Simulation summary

According to r²SCAN, the (101) surface of Sc4RuZn in P4/mmm (12.4 Å film) has a surface energy of 1.61 J/m2.

According to TASK, Ba3SiS3O2 in Cmm2 has a strong-absorption edge at α = 10 × 10⁴ cm⁻¹ of 4.931 eV, a reflectivity at 589 nm of 9.862 %, a RI at 589 nm of 1.916, a k at 589 nm of 0.000, a RI at 193 nm of 2.290 and a k at 193 nm of 0.557.

At the PBEsol level, a (100) film of Rb2PBr5 (about 12 Å thick (on the ordered crystal's own axes)) shows a CBM depth below vacuum of 3.50 eV.

At the PBEsol level, a neutral Y-on-Al antisite in Y3PtAl3Si2 in P-62m (27-atom cell) shows an average DOS within approximately ±0.4 eV of the Fermi level of 0.430 states/eV per atom.

According to HISS, BaRh2Sn in P63/mmc has an average DOS within approximately ±0.2 eV of the Fermi level of 0.400 states/eV per atom.

According to LDA+U, KPrS2 in R-3m has an average DOS within approximately ±0.2 eV of the Fermi level of 1.328 states/eV per atom, a mean Fermi speed of 0.321 10⁵ m/s and a largest local magnetic moment (spin contribution) of 0.012 μB.

According to r²SCAN, CdHg4S2Se3 (100) in I-4m2 (4.3 Å thick layer) has a valence band maximum below the vacuum level of 5.59 eV.

According to r²SCAN, Ge replacing Bi (site 2 of 2) in LiIrBi2O6 in R3 (site fraction 1/6) has a cell parameter a of 5.517 Å, a c of 13.97 Å, an average distance from the dopant site to its 6 nearest neighbors of 1.977 Å and a change in cell volume per atom of -2.755 %.